Calculated properties

Q: What does PBE0-D3(BJ)//ωB97X-D3(BJ) give for the gas-phase dissociative ionization e⁻ + TeCl(NHMe) → TeCl + NHMe⁺ (rearranged) + 2 e⁻ (remark: not checked against measurements)?
A: The thermochemical threshold at 0 K is 8.22 eV.

Task: estimate the ωB97M-V//ωB97X-D3(BJ) result for the gas-phase dissociative electron attachment e⁻ + EtCOOH → CH2C(O)OH⁻ + CH3 (parent molecule: propionic acid) (remark: not checked against measurements).
Answer: thermochemical threshold at 0 K 1.94 eV

Task: estimate the ωB97M-V//ωB97X-D3(BJ) result for the gas-phase dissociative electron attachment e⁻ + MoCl2(NMe2) → MoCl(NMe2)⁻ + Cl (remark: not checked against measurements; a ground state's spin is unsure).
Answer: thermochemical threshold at 0 K 3.26 eV

Q: What does r²SCAN-D4//ωB97X-D3(BJ) give for the gas-phase dissociative ionization e⁻ + GaCl2(dmae) → GaCl(dmae) + Cl⁺ + 2 e⁻ (dmae: 2-dimethylaminoethoxo) (remark: not checked against measurements)?
A: The thermochemical threshold at 0 K is 17.50 eV.

Q: What does PBE0-D3(BJ)//ωB97X-D3(BJ) give for the gas-phase dissociative ionization e⁻ + TaCl4(OPh) → TaCl4⁺ + OPh + 2 e⁻ (remark: not checked against measurements)?
A: The thermochemical threshold at 0 K is 10.35 eV.

Task: estimate the ωB97M-V//ωB97X-D3(BJ) result for the gas-phase dissociative ionization e⁻ + InMe(NH2) → In(NH2) + CH3⁺ + 2 e⁻ (remark: not checked against measurements).
Answer: thermochemical threshold at 0 K 10.55 eV

Q: What does PBE0-D3(BJ)//ωB97X-D3(BJ) give for the gas-phase dipolar dissociation e⁻ + N(OH) → N⁺ + OH⁻ + e⁻ (remark: not checked against measurements)?
A: The thermochemical threshold at 0 K is 16.38 eV.

Task: estimate the PBE0-D3(BJ)//ωB97X-D3(BJ) result for the gas-phase electron-impact dissociative ionization CClBrI + e⁻ → Br⁺ + CClI + 2e⁻ (remark: not checked against measurements).
Answer: thermochemical threshold at 0 K 14.33 eV

Q: What does ωB97M-V//ωB97X-D3(BJ) give for the gas-phase dissociative electron attachment e⁻ + TiCpH2 → TiCpH⁻ + H (remark: not checked against measurements; a ground state's spin is unsure)?
A: The thermochemical threshold at 0 K is 2.25 eV.

Task: estimate the CCSD(T)//ωB97X-D3(BJ) result for the gas-phase DEA reaction SbFBr2 + e⁻ → SbFBr⁻ + Br (remark: not checked against measurements; a ground state's spin is unsure).
Answer: thermochemical threshold at 0 K 1.13 eV

Q: What does ωB97M-V//ωB97X-D3(BJ) give for dissociative electron ionisation of an isolated LaCl molecule (products: La, Cl⁺, 2 e⁻) (remark: not checked against measurements; includes a large, rough spin-orbit shift; a ground state's spin is unsure; spin-contaminated; an atom's spin-orbit lowering may be too small)?
A: The thermochemical threshold at 0 K is 18.09 eV.

Task: estimate the r²SCAN-D4//ωB97X-D3(BJ) result for the gas-phase dissociative electron attachment e⁻ + ZnMeI → ZnI + CH3⁻ (remark: not checked against measurements).
Answer: thermochemical threshold at 0 K 2.99 eV